Computed values

IrRuTi2 in Fm-3m / vdW-DF2 / electronic density of states near the Fermi level (within about 0.4 eV) 1.253 states/eV per atom
NbZrC in P3m1, 1 + 1 superlattice / LDA / electronic density of states near the Fermi level (within about 0.4 eV) 0.813 states/eV per atom
PdSr3Ba2 in Immm / r²SCAN / electronic density of states near the Fermi level (within about 0.4 eV) 0.973 states/eV per atom
Mg2Mo2TiZrC2 in P3m1, 1 + 1 superlattice / AM05 / electronic density of states near the Fermi level (within about 0.4 eV) 0.696 states/eV per atom
Hf2Al in Cmcm / GGA-PBEsol / electronic density of states near the Fermi level (within about 0.4 eV) 0.799 states/eV per atom
SnSc4GeS2 in P2/c, 2 + 2 superlattice / r²SCAN / electronic density of states near the Fermi level (within about 0.4 eV) 0.518 states/eV per atom
Mg2SrGe2 in I4/mmm / TASK / electronic density of states near the Fermi level (within about 0.4 eV) 0.190 states/eV per atom
RuB2 in Pmmn / AM05 / electronic density of states near the Fermi level (within about 0.4 eV) 0.254 states/eV per atom
GaAlFe2Mn4 in Pmmm, 1 + 1 superlattice / AM05 / electronic density of states near the Fermi level (within about 0.4 eV) 0.946 states/eV per atom / spin polarization near the Fermi level 12.14 % / maximum local spin moment 1.919 μB
Pt2CrV in P4/mmm, 1 + 1 superlattice / GGA-PBEsol / electronic density of states near the Fermi level (within about 0.4 eV) 1.053 states/eV per atom / spin polarization near the Fermi level 14.64 % / maximum local spin moment 0.504 μB
Au4PdSr in P-6m2 / MS-B86bl / electronic density of states near the Fermi level (within about 0.4 eV) 0.272 states/eV per atom
In4AuAg in P-6m2, 1 + 1 superlattice / r²SCAN / electronic density of states near the Fermi level (within about 0.4 eV) 0.340 states/eV per atom
AgAu in R-3m / r²SCAN / electronic density of states near the Fermi level (within about 0.4 eV) 0.263 states/eV per atom
HfNbCr4 in F-43m / HSE / electronic density of states near the Fermi level (within about 0.4 eV) 0.414 states/eV per atom
WRu2In in Fm-3m / r²SCAN / electronic density of states near the Fermi level (within about 0.4 eV) 1.174 states/eV per atom
ZrSeTe in P-3m1 / rev-vdW-DF2 / electronic density of states near the Fermi level (within about 0.4 eV) 0.290 states/eV per atom